{"formula": "ZrGe5Ta2C2", "sg": "I4/mmm", "xc": "DFT (r2SCAN)", "remark": "doubtful: the cell and its end members may not have kept one structure", "energy of mixing ΔE_mix (reference states: Zr3TaC and Ge3TaC, both in space group Pm-3m) [meV/atom]": -149.1}